{"formula": "chlorine at the coincidence-lattice interface of rhodium (111) with the tantalum-terminated (0001) face of WC-type TaN", "case": "one solute atom per 1.00 nm², matched at 16:13 surface cells, rotated by 13.9°, TaN strained by 1.5% and 1.5%", "xc": "r2SCAN meta-GGA", "remark": "not checked against measurements; an idealized interface, with no sites tried inside the TaN; the host has moments that may be an artifact; the conductor would break within itself first", "free-surface segregation energy of a solute from a substitutional site in bulk Rh to the Rh fracture surface (negative if bound) [eV]": -5.01}